Simulation summary

Within r2SCAN+rVV10, a (11-2)-oriented surface of CuCdBS3 in No. 9 is found to have a surface formation energy of 0.6 J/m².
Within DFT (r2SCAN), a (101)-oriented surface of ZnAl2SiN4 in No. 121 is found to have a surface formation energy of 3.0 J/m².
Within r2SCAN+rVV10, a (10-2)-oriented surface of ScIn4S7 in No. 12 is found to have a surface formation energy of 0.5 J/m².
A (01-1)-oriented surface of Re2SeS3 in No. 2 was studied in r2SCAN+rVV10, where its surface formation energy equals 0.7 J/m².
A (0001)-oriented surface of GeAs4 in No. 166 was studied in r2SCAN+rVV10, where its surface formation energy equals 0.3 J/m².
A (11-20)-oriented surface of HgInPb3Bi in No. 174 was studied in DFT (LDA), where its surface formation energy equals 0.4 J/m².
Within DFT (r2SCAN), the (11-1) surface of CoPtP4 in P21/c (no spin) is found to have a surface formation energy of 1.4 J/m².
Within DFT (r2SCAN), the (100) surface of Mg31ZnO32 in Pm-3m is found to have a surface formation energy of 1.1 J/m².
A (211)-oriented surface of pyrochlore Lu2Ti2O7 in No. 227 was studied in DFT (r2SCAN), where its surface formation energy equals 1.7 J/m².
Within DFT (r2SCAN), the (100) surface of ScTa3C4 in Pm-3m is found to have a surface formation energy of 1.7 J/m².
Within DFT (r2SCAN), a (01-1)-oriented surface of Ca2Cu3Zn8Al6 in No. 2 is found to have a surface formation energy of 1.1 J/m².
A (001)-oriented surface of Ca7ZrTi8N16 in No. 99 was studied in DFT (r2SCAN), where its surface formation energy equals 1.1 J/m².
Within DFT (r2SCAN), a (421)-oriented surface of MnFe6Co2 in No. 12 is found to have a surface formation energy of 2.4 J/m².
Within r2SCAN+rVV10, a (31-1)-oriented surface of Cs3AsTe3 in No. 15 is found to have a surface formation energy of 0.2 J/m².
Within DFT (r2SCAN), a (100)-oriented surface of MgAuGa in No. 129 is found to have a surface formation energy of 0.7 J/m².
The (20-3) surface of Ba2LaAg5Se6 in C2/m was studied in r2SCAN+rVV10 (remark: may be polar), where its surface formation energy equals 0.7 J/m².